aluminum nitride (space group P63mc, No. 186), ordered alloy with yttrium at a site fraction x = 1/8 on the aluminum sublattice, wurtzite-type, uncharged Al7YN8 cell in space group P3m1, [0001] tensile loading with all other stresses relaxed to zero | GGA-PBEsol (remark: not checked against measurements; earlier instabilities weren't tested) | relative change in theoretical tensile strength σ_th vs. the pure host -27.5 %
gallium(III) nitride (space group P63mc, No. 186), ordered alloy with beryllium at a site fraction x = 1/8 on the gallium sublattice, wurtzite-type, uncharged Ga7BeN8 cell in space group P3m1, [0001] tensile loading with all other stresses relaxed to zero | RPBE (remark: not checked against measurements; earlier instabilities weren't tested) | relative change in theoretical tensile strength σ_th vs. the pure host -21.7 %
C (space group Fd-3m), ordered alloy with Sn on 1 of 16 C sites, neutral C15Sn cell of symmetry F-43m, in tension along [111], other stresses relaxed | GGA-PBEsol (remark: not checked against measurements; the pure host may fail in another way; earlier instabilities weren't tested) | relative change in theoretical tensile strength σ_th vs. the pure host -79.1 %